HSE06 hybrid DFT run on T′-CuLa2O4, Lu_La, 1 in 10 finished: electronic density of states near the Fermi level (within about 0.4 eV) = 0.093 states/eV per atom
DD-RSH-CAM run on WAl2O6 (No. 136), vanadium atom occupying a W lattice site, 1 in 4 (remark: doubtful: the moment doesn't fit the electron count, so bands are partly filled on this k-mesh) finished: calculated widest band gap in the vicinity of the Fermi level = 2.361 eV, calculated highest occupied to lowest unoccupied eigenvalue gap = 0.000 eV, net μ_spin per cell = 0.500 μ_B, largest atomic spin magnetic moment = 0.258 μ_B
BLYP run on Al7P6As (No. 44), Mg_Al (site 1 of 4), 1 in 14 (remark: doubtful: the moment doesn't fit the electron count, so bands are partly filled on this k-mesh) finished: net μ_spin per cell = 0.624 μ_B, largest atomic spin magnetic moment = 0.115 μ_B
MS0 run on NbZr3C2N2 (No. 187) finished: electronic density of states near the Fermi level (within about 0.4 eV) = 0.301 states/eV per atom
r2SCAN meta-GGA run on In2Ag2Au3(100) slab (No. 12), 11.8 Å film (remark: doubtful: it includes the strain energy of another functional's geometry) finished: E_surf = 0.65 J/m²
optB88-vdW run on Hf2CSn (R-3m), Y substituting for Hf, 1 in 14 (remark: doubtful: it includes the strain energy of another functional's geometry) finished: substitutional energy = -0.03 eV
DFT (PBEsol) run on Ni7Pd(11-20) slab (No. 166), 6.3 Å film finished: ⟨dNN⟩ = 2.373 Å, vertical distance between the film's topmost and bottommost nuclei = 5.556 Å, shortest interatomic contact = 2.327 Å
rev-vdW-DF2 run on ZrSn2S2Se4 (P3m1), Bi substituting for Sn (next to 3 S and 3 Se), 1 in 8 (remark: doubtful: the moment doesn't fit the electron count, so bands are partly filled on this k-mesh) finished: net μ_spin per cell = 0.544 μ_B, largest atomic spin magnetic moment = 0.046 μ_B
r2SCAN meta-GGA run on RhHfAs(010) slab (No. 62), 7.8 Å film finished: electronic density of states near the Fermi level (within about 0.2 eV) = 0.497 states/eV per atom
MS-B86bl run on Pd3Te, (110) surface slab, about 14 Å thick, with Pt for the outermost Pd (remark: doubtful: the cells may differ in a second way, such as a distortion that only some of them made, so their differences needn't come from the stated change) finished: electronic density of states near the Fermi level (within about 0.2 eV) = 0.582 states/eV per atom
DFT (PBEsol) run on InScS2(11-20) slab (No. 194), 9.2 Å film finished: VBM depth below vacuum = 4.21 eV
HSE06 hybrid DFT run on Al3Sc2Y3O12 garnet finished: cell length a = 12.32 Å; vs measured: a = 12.271 Å (garnet)